r2SCAN meta-GGA predicts that MgRu2P (Cmcm, #63) has an E_f of -0.51 eV atom⁻¹. r2SCAN+rVV10 gives ordered Mg0.5Cd0.5GeP2(121) (I-4, #82) a γ_surf of 0.99 J/m2. HSE06 hybrid DFT gives NiTiF6 (R-3, #148) a calculated electronic band gap of 5.00 eV. rev-vdW-DF2 gives Ba2CuZn (P6_3/mmc, #194) a volume per atom of 36.1 Å³/atom. r2SCAN meta-GGA predicts that Ag2CdGeS4(110) (I-4, #82) has a γ_surf of 0.50 J/m2. HSE06 hybrid DFT gives Zn2WO4(SeO3) (P2_1, #4) an E_f of -1.57 eV atom⁻¹. r2SCAN meta-GGA gives RaS (Fm-3m, #225) an absorption length at 30.4 nm (TDDFT) of 176.8 nm, an absorption length at 58.4 nm (TDDFT) of 8.4 nm, a TD-DFT reflectivity R at λ = 30.4 nm of 0.21 % and a TD-DFT reflectivity R at λ = 58.4 nm of 12.9 %. r2SCAN meta-GGA gives ordered ZrIn0.8Al0.2 (P4/m, #83) an E_f of -0.43 eV atom⁻¹. r2SCAN meta-GGA gives the (310) surface of MgCd3S4 (P-43m) (remark: perhaps lowered by a distortion) a γ_surf of 0.67 J/m2. Boltzmann equation in r2SCAN predicts that Cd2SiO5 (Imm2, #44) has a fraction of the phonon thermal conductivity carried by interband tunneling at 300 K (r2SCAN BTE) of 18.76 %, a lattice thermal conductivity anisotropy κ_max/κ_min at 300 K (r2SCAN) of 1.14, a lattice thermal conductivity along the least conductive direction at 300 K (r2SCAN) of 1.28 W/mK, a mean relative phonon linewidth at 300 K (r2SCAN) of 6.1 % and a Tr(κ_L)/3 at 300 K from DFT (r2SCAN) and the Boltzmann transport equation of 1.40 W/mK. r2SCAN meta-GGA gives Tb3CuGa3 (C2/m, #12) a crystallographic density D_x of 8.16 g/cc, a ΔE vs. competing phases of 14 meV atom⁻¹ and a total density of states (TDOS) at E_F of 0.43 per eV per atom. r2SCAN+rVV10 gives LaSeS(10-2) (P2_1/c, #14) a γ_surf of 0.78 J/m2. HSE06 hybrid DFT gives LuAsO4 (I41/a) a calculated electronic band gap of 5.87 eV. r2SCAN+rVV10 gives Sm2PbTe (I4_1/amd, #141) an E_f of -1.29 eV atom⁻¹. r2SCAN meta-GGA gives MgAlCrO4 (Imma, #74) a shear modulus of elasticity of 93 GPa and a Young's modulus of elasticity of 240 GPa. r2SCAN+rVV10 predicts that LiZr3In4 (P4/mmm, #123) has a shear modulus of elasticity of 51 GPa and a Young's modulus of elasticity of 127 GPa. r2SCAN meta-GGA gives MgC2O4 (P2_1/c, #14) a shear modulus of elasticity of 44 GPa and a Young's modulus of elasticity of 105 GPa. r2SCAN meta-GGA predicts that In3GaO6 (R-3) has a r2SCAN-BTE κ_l ∥ a at 300 K of 12.45 W/mK, a κ_lat,b (300 K, BTE, r2SCAN) of 12.45 W/mK, a κ_L along c at 300 K (r2SCAN-BTE) of 10.46 W/mK, a phonon MFP at 50% of cumulative κ_L at 300 K from the Boltzmann transport equation with r2SCAN of 111.1 nm, an average LTC at 300 K excluding isotope scattering, from r2SCAN Boltzmann transport calculations of 11.80 W/mK and a τ_4ph⁻¹/τ_tot⁻¹ for heat-carrying modes (r2SCAN-BTE, T = 300 K) of 3.3 %. r2SCAN meta-GGA gives Sn3WO6 (P-1, #2) (spin polarization neglected) a volume per atom of 16.9 Å³/atom. r2SCANh predicts that CuAlSnSe4 (I-4) has a static dielectric constant ε_0 of 9.7. r2SCAN meta-GGA predicts that Ba2UN3 (C2/c, #15) has a calculated electronic band gap of 0.00 eV. phonons alone in PBEsol, with the spins held in order, at 300 K gives CaCo2P2 (I4/mmm, #139) a phonon-limited electron MFP at 300 K of 8.15 nm and a phonon-limited electrical resistivity at 300 K of 20.28 μΩ·cm. Meep, on r2SCAN gives ZrSb (Cmcm, #63) a wire-grid polarisation extinction ratio for 365 nm light of 32.7 dB and a WGP transmittance at 365 nm of 64 %. r2SCAN meta-GGA gives Ca5Ge3O11 (P-1, #2) a net spin moment of 0.00 Bohr magnetons per atom. r2SCAN meta-GGA predicts that wollastonite-2M (CaSiO3) has an E_f of -3.28 eV atom⁻¹. In the lab, CaSiO3 (phase not stated) shows a formation enthalpy of -3.3896 eV/atom (298 K). optB86b-vdW gives HgSbP (P3m1, #156) a volume per atom of 24.7 Å³/atom. HSE06 hybrid DFT predicts that Cs4MgCl6 (R-3c, #167) has a calculated electronic band gap of 6.06 eV. r2SCAN meta-GGA predicts that Hg4SeS3 (P-43m) has a volume per atom of 26.9 Å³/atom. r2SCAN meta-GGA predicts that inverse trirutile Mn2TeO6 (P4_2/mnm, #136) has a compression modulus of 178 GPa. r2SCAN meta-GGA gives BaNi2P2 (I4/mmm, #139) an E_f of -0.89 eV atom⁻¹. r2SCAN meta-GGA predicts that ZnSiF6 (R-3, #148) has a highest zone-centre vibrational wavenumber excluding the longitudinal-optical (LO) shift of 708 cm^-1, a relative contribution of the strongest band to the total infrared intensity of 47 %, an integrated intensity of the strongest infrared band of 1332 km/mol per formula unit, a total integrated infrared absorption intensity per unit volume of 32.08 km/mol per Å³ and a position of the strongest IR band of 700 cm^-1. r2SCAN+rVV10 predicts that BiSbS3 (Pnma) has a volume per atom of 24.8 Å³/atom.